Computed values

We ran r²SCAN and r²SCAN+rVV10 on ordered Mg0.5Zn0.5Te in R3m, rhombohedral and found that its ordinary refractive index is 2.533 and its refractive index for polarisation parallel to the c-axis is 2.480.